Simulation summary

## P on In's site near the interface of Al2O3 on In-terminated InP(001), 0.4 Å into the InP from interface 1, the upper cation-terminated (001) face of InP against Al2O3, at a site bonded to 3 O + 2 P
HISS results
remark: one site in one model; one charge is only metastable; includes a wider rearrangement of the stack; the same calculation in HSE06 missed its lab check
+2/+1 CTL relative to the InP VBM: 2.07 eV